First-principles data

SrTiO3(001) (tetragonal, TiO2-terminated), bare before adsorption of 2.5 HF per nm², removal of one surface atom as SrF2(g), 1.21 nm² surface cell / rev-vdW-DF2//r2SCAN+rVV10 (remark: not checked against measurements; a rebuilt layer, which a real surface needn't reach; an upper bound) / removal energy (at the easiest site found, with any ligands taken from the surface) 4.53 eV
HCl/hydroxylated m-ZrO2(001), θ(HCl) = 1.9 nm⁻², bridging OH before adsorption 7.5 nm⁻², removal of one surface atom as H2O(g), 1.07 nm² surface cell / HSE06//r2SCAN+rVV10 (remark: not checked against measurements; an upper bound) / removal energy (at the easiest site found, with any ligands taken from the surface) 1.33 eV
initially bare Au(100), after adsorbing 3.0 F per nm², removal of one surface atom as AuF(g), 1.34 nm² cell / RPBE//r2SCAN+rVV10 (remark: not checked against measurements; an upper bound) / removal energy (at the easiest site found, with any ligands taken from the surface) 2.25 eV
Ge(111), each top Ge atom capped by one Cl, after adsorption of 1.6 Cl nm⁻², removal of one surface atom as GeCl(g), 1.25 nm² surface cell / rev-vdW-DF2//r2SCAN+rVV10 (remark: not checked against measurements; a rebuilt layer, which a real surface needn't reach; an upper bound) / removal energy (at the easiest site found, with any ligands taken from the surface) 3.08 eV
initially bare Si-Co-Si-trilayer-terminated CoSi2(111) after adsorption of 0.9 S per nm², removal of one surface atom as Co(g), 1.10 nm² surface cell / rev-vdW-DF2//r2SCAN+rVV10 (remark: not checked against measurements; an upper bound) / removal energy (at the easiest site found, with any ligands taken from the surface) 5.87 eV
Si0.5Ge0.5(100)(2×1) with one H on each dimer atom and 4.9 HCl per nm² adsorbed onto it, removal of one surface atom as GeH3(g), 1.23 nm² surface cell / HSE06//r2SCAN+rVV10 (remark: not checked against measurements; a rebuilt layer, which a real surface needn't reach; an upper bound; one random arrangement of the alloy) / removal energy (at the easiest site found, with any ligands taken from the surface) 2.46 eV
initially bare cubic TaN(100), after replacing 1.3 N per nm² by 2 O each, removal of one surface atom as Ta(g), 0.77 nm² cell / RPBE//r2SCAN+rVV10 (remark: not checked against measurements; a rebuilt layer, which a real surface needn't reach; an upper bound; r2SCAN+rVV10's magnetism here may be an artefact; the starting surface has a lower form) / removal energy (at the easiest site found, with any ligands taken from the surface) 11.61 eV
hydroxylated α-Al2O3(1-102), with 4.1 terminal OH and 4.1 bridging OH per nm², after adsorbing 3.3 HF per nm², removal of one surface atom as AlF3(g), 1.22 nm² surface cell / RPBE//r2SCAN+rVV10 (remark: not checked against measurements; an upper bound; the starting surface has a lower form) / removal energy (at the easiest site found, with any ligands taken from the surface) 4.63 eV
initially bare (110) surface of rutile GeO2 after exchanging 1.9 oxygen atoms per square nanometer for 2 bromine atoms apiece, removal of one surface atom as GeBr4(g), 1.07 nm² surface cell / RPBE//r2SCAN+rVV10 (remark: not checked against measurements; an upper bound; sensitive to the slab's thickness) / removal energy (at the easiest site found, with any ligands taken from the surface) -0.43 eV
In0.5Ga0.5As(110) + 12.3 Cl/nm² (adsorbed on the bare surface), removal of one surface atom as InCl3(g), 1.46 nm² surface cell / RPBE//r2SCAN+rVV10 (remark: not checked against measurements; a rebuilt layer, which a real surface needn't reach; an upper bound; the alloy is an ordered stand-in) / removal energy (at the easiest site found, with any ligands taken from the surface) 1.65 eV
HBr-treated bixbyite Y2O3(111) (bare before treatment, 3.1 HBr/nm² adsorbed), removal of one surface atom as H2O(g), 1.94 nm² surface cell / HSE06//r2SCAN+rVV10 (remark: not checked against measurements; a rebuilt layer, which a real surface needn't reach; an upper bound) / removal energy (at the easiest site found, with any ligands taken from the surface) 1.63 eV
amorphous Si2N2O slab with 1.7 NH2, 3.4 OH and 3.4 NH per square nanometre, after adsorbing 6.8 HF per square nanometre, removal of one surface atom as NH3(g), 1.18 nm² surface cell / HSE06//r2SCAN+rVV10 (remark: not checked against measurements; a rebuilt layer, which a real surface needn't reach; an upper bound; one patch of a glass that a learned potential made; the starting surface has a lower form) / removal energy (at the easiest site found, with any ligands taken from the surface) 0.44 eV